Calculated properties

Pb2CdSnS4 [R-3m]
functional: DFT (PBEsol)
B_0: 66 GPa

Sc2GeN [P63/mmc]
functional: HSE06 hybrid DFT
B_0: 133 GPa

Y2AgSi [Fm-3m]
functional: DFT (PBEsol)
B_0: 82 GPa

Hf2ZrTiN4 [P3m1]
functional: DFT (PBEsol)
B_0: 274 GPa

In2AlAs2Bi [Imm2]
functional: PET-OMat-S (machine-learned potential)
B_0: 45 GPa

SrCaMgAsSb [Cmc21]
functional: r2SCAN meta-GGA
B_0: 41 GPa

LaZrCo2 [P4/mmm]
functional: MACE-MPA-0 (machine-learned potential)
B_0: 99 GPa

Mg2Mn2S3Se [R3m]
functional: DFT (PBEsol)
remark: not the ground state
B_0: 59 GPa

Y5LaN6 [C2/m]
functional: DFT (PBEsol)
B_0: 163 GPa

MgZr3Ti2 [P4/mmm]
functional: HSE06 hybrid DFT
B_0: 84 GPa

Ba2HFCl2 [P-4m2]
functional: DFT (PBEsol)
B_0: 44 GPa

BiTeSe [C2/m]
functional: DFT (PBEsol)
B_0: 32 GPa

NaBiSeTe [R3m]
functional: PET-MAD-S 1.6+D3(BJ) (machine-learned potential)
B_0: 34 GPa

In2Al2AsBi3 [P3m1]
functional: PET-OMAD-S (machine-learned potential)
B_0: 42 GPa

MnPdNi2 [P4/mmm]
functional: PET-OMat-S (machine-learned potential)
B_0: 158 GPa

Ag2AuGaF6 [C2/m]
functional: DFT (PBEsol)
B_0: 56 GPa

Mg4ZnAl [I422]
functional: HSE06 hybrid DFT
B_0: 46 GPa

ordered Sr0.5Ca0.5S2 [P2/c]
functional: DFT (PBEsol)
B_0: 47 GPa

YTaSb [P4/nmm]
functional: DFT (PBEsol)
B_0: 115 GPa

Al4HfZrN4 [P2/m]
functional: BEEF-vdW
B_0: 169 GPa

Li2MgZnH6 [R3]
functional: MACE-MPA-0 (machine-learned potential)
B_0: 43 GPa

InGeTe3 [R-3]
functional: HSE06+D3(BJ)
B_0: 34 GPa

Ti3Pd [Pm-3n]
functional: DFT (PBEsol)
B_0: 151 GPa

TiTa2W3 [P2/m]
functional: DFT (PBEsol)
B_0: 244 GPa